Within Meep, on r2SCAN with the gap of HSE06, CdIn7Ga2ON9 in P1, triclinic is found to have a wire-grid extinction ratio at 193 nm of 47.8 dB.
Within r2SCAN, Zr2GaC MAX phase is found to have a root-mean-square Fermi velocity of 5.77 10⁵ m/s, a plasma frequency along a of 4.61 eV, a plasma frequency along b of 4.61 eV and a plasma frequency along c of 1.93 eV.